## Y₂ZrIr₃ (P4/mmm, #123)
LDA results
formation energy: -0.8 eV per atom

## MoCo₂Al₃ (P4/mmm, #123)
r2SCAN results
formation energy: -0.4 eV per atom

## C6H5ClN2 (P-1)
PET-MAD-S 1.6+D3(BJ) (machine-learned potential) results
formation energy: -0.1 eV per atom

## LaPtAuGa₂ (P4/nmm, #129)
LDA results
remark: doubtful: it includes the strain energy of another functional's geometry
formation energy: -0.9 eV per atom

## PdAu₂Sn₄ (R3̄m, #166)
r2SCAN results
formation energy: -0.2 eV per atom

## Ti₅Mo₄Ir (P4/mmm, #123)
r²SCAN+rVV10 results
formation energy: -0.3 eV per atom

## CuAuIn3 (P2/m)
N12 results
remark: doubtful: it includes the strain energy of another functional's geometry
formation energy: 0.0 eV per atom

## BiSbO₄ (bismuth antimonate) (Cmc2₁, #36)
MACE-MPA-0+D3(BJ) (machine-learned potential) results
formation energy: -1.6 eV per atom

## SrRuAl₂ (Cmcm, #63)
PBEsol results
formation energy: -0.3 eV per atom

## In₅P₄As (R3̄m, #166)
r2SCAN results
formation energy: -0.1 eV per atom

## TiTaRuCo₃ (R3m, #160)
MACE-MPA-0 (machine-learned potential) results
formation energy: -0.2 eV per atom

## K₃Ag₂AuAs₂ (P1, #1)
HSE06 results
formation energy: -0.5 eV per atom

## BaYNaTe3 (Cmcm)
PBEsol results
formation energy: -1.4 eV per atom

## Mg₆SnSiO₂ (P4/mmm, #123)
PBEsol results
formation energy: -1.1 eV per atom

## Ca₃C (Cmme, #67)
r2SCAN results
formation energy: 0.4 eV per atom

## Ta₅Al (Cmmm, #65)
r²SCAN-L results
remark: doubtful: it includes the strain energy of another functional's geometry
formation energy: -0.1 eV per atom